compound; space group; case; theory; remark; result
CuTiZr; -; (110) thin film, about 9 Å thick, with Li for the outermost Cu; HISS; doubtful; work function 3.13 eV
I2OTh; R3m; -; HSE12; -; calculated band gap 2.73 eV
AlCa2Cu4Zn3; P-4m2; -; HISS; -; density of states within about 0.4 eV of the Fermi level 0.333 states/eV per atom
Cs2KMoCl6; Fm-3m; -; DFT-LDA; -; calculated band gap 1.02 eV
Ba8CuPt15; R-3m; -; GAM; -; density of states within about 0.4 eV of the Fermi level 0.440 states/eV per atom
Pt5S4Se6; P-3m1; neutral Pt vacancy (site 3 of 3), 60-atom cell, from the pure elements; r²SCAN-L; doubtful: it includes the strain energy of another functional's geometry; formation energy 3.96 eV
BiIn4O8Sb3; R-3m; -; r2SCAN meta-GGA; -; "density 7.463 g/cm³; mean distance to the nearest neighbour 2.221 Å; lattice constant a 6.635 Å; lattice constant c 20.34 Å; mean distance from Bi to its 2 nearest neighbours 2.348 Å; mean distance from Sb to its 2 nearest neighbours 2.288 Å"
GeMg3P4Rb2; C222; S incorporated on the P sublattice (SP), 1 in 16; HSE06 hybrid DFT; -; "calculated widest gap near the Fermi level 0.732 eV; calculated gap between filled and empty levels 0.732 eV; net spin moment of the cell 1 μB; largest spin moment on one atom 0.197 μB"
Ca2CdO3; P-3m1; (10-10) surface, 11.7 Å film; MACE-MPA-0 (machine-learned potential); -; surface energy 1.75 J/m²
zircon-type thulium vanadate; -; (100) surface, 7.1 Å film; mTASK; -; net magnetic moment 0.33 μB per atom
HfO2 (hafnium dioxide); P4_2/nmc; (100) surface, 8.9 Å film; GGA-PBEsol; doubtful: the cell's symmetry or starting geometry may have kept it from a lower structure; ionization potential 5.12 eV
CdHg2S3; C2; Ga substituting for Hg, 1 in 8; rVV10; -; substitution energy -0.05 eV
Mo6NbTi; Amm2; neutral Ti antisite on the Mo site (TiMo) (site 4 of 4), 32-atom cell; GGA-PBEsol; -; density of states within about 0.4 eV of the Fermi level 0.683 states/eV per atom
AlB2-type TaB2; P6/mmm; (11-20) surface, 4.6 Å film; PET-OMat-S (machine-learned potential); -; surface energy 2.71 J/m²
HfZrO4 (HZO); I4_1md; Sc incorporated on the Hf sublattice (ScHf), 1 in 4; GGA-PBEsol; doubtful: this method may have relaxed the cell to another structure than the given one; "net spin moment of the cell 0.260 μB; largest spin moment on one atom 0.027 μB"
Ca4InZn3; I4/mmm; (100) surface, 13.0 Å film; N12; -; work function 2.88 eV
Sr5N2Se2; C2/m; -; HSE06 hybrid DFT; -; "lattice constant a 14.19 Å; lattice constant b 5.035 Å; lattice constant c 8.097 Å; density 4.367 g/cm³; mean distance to the nearest neighbour 2.672 Å; β of the conventional cell 124.9 °"
As5BGa4; R3m; neutral vacant Ga site (VGa) (site 1 of 4), 40-atom cell; PBEsol+D3(BJ); -; calculated gap between filled and empty levels 0.000 eV
BaGe2YZn2; -; (11-20) thin film, about 8 Å thick (on the ordered crystal's own axes); HSE06 hybrid DFT; -; density of states within about 0.2 eV of the Fermi level 0.592 states/eV per atom
Ca2In2NSr2; I4_1/amd; (110) surface, 9.1 Å film; GGA-PBEsol; -; surface energy 0.79 J/m²
Al2NiPt; Fm-3m; (110) surface, 10.5 Å film; vdW-DF-cx; -; work function 4.89 eV
anti-ReO3 cuprous nitride; -; Ge incorporated on the N sublattice (GeN), 1 in 8; r²SCAN-L; -; calculated gap between filled and empty levels 0.000 eV
FLaO4Te; C2/m; -; GGA-PBEsol; -; elastic Debye temperature 210.6 K
As2CoLaNi; Cmme; -; r²SCAN-L; -; density of states within about 0.4 eV of the Fermi level 0.616 states/eV per atom
hexagonal chromium disilicide; -; Cd incorporated on the Si sublattice (CdSi), 4.17% Cd; r2SCAN meta-GGA; -; "lattice constant a 4.417 Å; lattice constant c 6.328 Å; mean distance from the doped site to its 10 nearest neighbours 2.595 Å; change in volume per atom 2.576 %"
Co2Fe5NiPd2; P4/mmm; -; GGA-PBEsol; -; "lattice constant a 2.649 Å; lattice constant c 16.88 Å"
RbLaSiC4N8; I-4; neutral N vacancy (2-fold site), 30-atom cell; GGA-PBEsol; doubtful: the cell isn't fully relaxed; "net spin moment of the cell 1 μB; largest spin moment on one atom 0.158 μB"
double perovskite calcium magnesium tungstate; -; (010) surface, 5.6 Å film; r2SCAN meta-GGA; -; surface energy 1.31 J/m²
Ru4NiSi5; C2/m; (100) surface, 11.7 Å film; TM; doubtful: it includes the strain energy of another functional's geometry; surface energy 2.24 J/m²
HgZn3Te4; Pmn21; S substituting for Te (site 1 of 3), 1 in 16; r2SCAN meta-GGA; -; "lattice constant a 8.713 Å; lattice constant b 7.532 Å; lattice constant c 7.186 Å; mean distance from the doped site to its 4 nearest neighbours 2.461 Å; change in volume per atom -2.145 %"
AlAuNb; P6_3/mmc; (11-20) surface, 6.6 Å film; r2SCAN meta-GGA; -; density of states within about 0.2 eV of the Fermi level 0.551 states/eV per atom
AlIn4P4Sb; I-4m2; (100) surface, 8.4 Å film; r2SCAN meta-GGA; -; ionization potential 4.81 eV